K2ThSnS4 (P2/m, no. 10) was studied in DFT (r2SCAN), where its conduction-band effective mass equals 0.93 m₀.
Na2HgS2 (I4/mmm, no. 139) was studied in hybrid DFT (HSE06), where its conduction-band effective mass equals 0.35 m₀.
Within vdW-DF-cx, In2AsPSe6Te2 (P1, no. 1) is found to have a conduction-band effective mass of 0.87 m₀.
Within DFT (PBEsol), ordered Mg0.5Cd0.5S0.25Se0.75 (P3m1, no. 156) is found to have a conduction-band effective mass of 0.14 m₀.
Ca5As7P (Cm, no. 8) was studied in DFT (PBEsol), where its conduction-band effective mass equals 0.40 m₀.
Ge5SSe2Te2 (R3m) was studied in hybrid DFT (HSE06), where its conduction-band effective mass equals 0.12 m₀.
Within TASK, Ba2AuP (R3m) is found to have a conduction-band effective mass of 0.55 m₀.
LaAlS2 (Pmn21, no. 31) was studied in DFT (r2SCAN), where its conduction-band effective mass equals 1.60 m₀.